Simulation summary

formula	symmetry	case	theory	remark	result
the aqueous cleavage of the Si-H bond of Si(GeH3)2(OH)-H (a cluster model of SiGe) by water	-	3 further explicit waters, in pure water, associative path	r2SCAN-D4/SMD//B3LYP-D4	this method missed its lab check; the change with temperature is unreliable	log10 of the pseudo-first-order Eyring rate constant per bond in s⁻¹ at 80 °C in pure water -0.6; log10 of the pseudo-first-order Eyring rate constant per bond in s⁻¹ at 160 °C in pure water 0.4
substitutional N at the O site in low-density amorphous InGaZnO<sub>4</sub> (ρ = 4.75 g/cm³)	-	at an O site originally bonded to Ga at 1.84 Å, Ga at 2.02 Å, In at 2.25 Å, Zn at 2.35 Å	HSE	a learned potential made the glass; not checked against measurements, and a related check on crystals missed; the RPA puts such levels lower in energy; one site in one model	transition level ε(+/−) measured down from the CBM 0.92 eV
aqueous cleavage of the Si-N bond of Si(OH)2-NH in the ring Si(OH)2NH(SiH2NH)3 (a cluster model of silicon nitride) by F⁻	-	3 further explicit waters, etchant at 1 mol/L, associative path	r2SCAN-D4/SMD//B3LYP-D4	this method missed its lab check	Gibbs energy ΔG at 25 °C of transition state 3 (silicon–nitrogen bond cleavage accompanied by hydrogen transfer) referenced to infinitely separated reactants 58.3 kJ/mol; ΔG of the product complex vs. separated reactants (25 °C) -6.5 kJ/mol
orthorhombic nickel monosilicide (NiSi)	Pnma	free-standing wire, 0.64 nm across and running along [100],, 14 atoms per repeat, as Ni7Si7, 300 K, current along the wire	RPBE on rescaled r2SCAN geometries	not checked against measurements; partly reconstructed from the ideal cut; functionals differ widely on its moments	Sharvin conductance at a Fermi-level offset of -0.2 eV 1.31 G₀; Sharvin conductance at a Fermi-level offset of -0.1 eV 1.39 G₀; Sharvin conductance at a Fermi-level offset of +0.1 eV 1.06 G₀; Sharvin conductance at a Fermi-level offset of +0.2 eV 1.00 G₀
fluorinated (-111) facet of m-HfO<sub>2</sub> carrying 18.3 F per square nanometre	-	reaction Hf(acac)2* + F* + Sn(acac)2(g) → Hf(acac)3* + SnF(acac)(g) at a top Hf atom (originally bonded to already come out onto the surface, 6.3 Å from its site, and has 6 F), in a rebuilt form of the surface, 1.31 nm² cell	RPBE//r2SCAN+rVV10	not checked against measurements; crowded by its periodic images; the surface has many rebuilt forms, and lower ones may exist; the surface is metastable, as it has a lower form	ΔE<sub>rxn</sub> for the ligand-uptake step 0.42 eV
the gas-phase dissociative electron attachment e⁻ + MoOCl(NH2) → MoO(NH2) + Cl⁻	-	-	PBE0-D3(BJ)//ωB97X-D3(BJ)	not checked against measurements; a ground state's spin is unsure	thermodynamic threshold energy at 0 K 0.88 eV
amorphous Al2O3 with 7.2 OH per nm²	-	reaction O-H* + Ru(EtCp)2 → O-Ru(EtCp)* + EtCpH (Ru(EtCp)2 = bis(ethylcyclopentadienyl)ruthenium), 1.11 nm² cell, gas at 10 Pa	transition-state theory on r2SCAN+rVV10	this method missed its lab check on sticking probabilities; includes a surface proton's move; one patch of a glass that a learned potential made; the slab has a lower form	base-10 logarithm of the per-site net rate in s⁻¹ at 150 °C, assuming no competing reactions -13.5; base-10 logarithm of the per-site net rate in s⁻¹ at 250 °C, assuming no competing reactions -11.3; base-10 logarithm of the per-site net rate in s⁻¹ at 350 °C, assuming no competing reactions -9.8; base-10 logarithm of the per-site net rate in s⁻¹ at 450 °C, assuming no competing reactions -8.8
monoclinic hafnium(IV) oxide	-	point defect Au<sub>i</sub>, net spin 0 μB at charge +3 and 1 μB at charge +2	r²SCAN	one charge is never the lowest (negative U); this method missed its lab check	transition level ε(3+/2+) measured from the VBM 1.45 eV; transition level ε(3+/2+) measured down from the CBM 3.13 eV
Rb + Ta system (two neutral atoms in free space)	-	lowest electronic state found, relative to the separate atoms	scalar-relativistic ωB97M-V	not checked against measurements; lacks spin-orbit coupling, which matters here	V(r = 1.1 Å) 146.7 eV; V(r = 1.2 Å) 97.31 eV; V(r = 1.3 Å) 65.35 eV; V(r = 1.4 Å) 43.99 eV; V(r = 1.5 Å) 29.78 eV; V(r = 1.6 Å) 20.20 eV
180° domain wall on the (10-10) plane in wurtzite BN	-	the zigzag inversion boundary IDB*	HSE06 on r2SCAN+rVV10 geometries	not checked against measurements; small changes of the gap are unreliable	calculated bandgap (of a single domain, on the supercell's k-mesh) 6.71 eV; calculated bandgap (with the walls, on the supercell's k-mesh) 6.65 eV; valence-band edge shift with respect to the single domain 0.00 eV; conduction band edge energy referenced to the single-domain conduction band edge -0.06 eV
CHF3 adsorbed on a free monolayer of WSe2	-	coverage 0.66 per nm², intact	RPBE-D3//r2SCAN+rVV10	not checked against measurements	electronic adsorption energy ΔE<sub>ads</sub>, exothermic negative -0.17 eV
gas-phase ion-pair formation e⁻ + GaMe3(OH2) → GaMe2(OH2)⁺ + CH3⁻ + e⁻	-	-	B2GP-PLYP-D3(BJ)//ωB97X-D3(BJ)	not checked against measurements	thermodynamic threshold energy at 0 K 8.32 eV